Calculated properties

Formula & System & Method & Remark & Quadrupole coupling C_Q of ¹⁷O [MHz] \\
\hline
a-InGaZnO (In:Ga:Zn = 5:1:6) & O atom (bonded to 2 In and 1 Zn at 1.96 to 2.11 Å), quenched structure 7, no defects & r2SCAN with semicore states & such values missed their lab check; a learned potential made the glass; the sign means little, as η is near 1 & -4.99 \\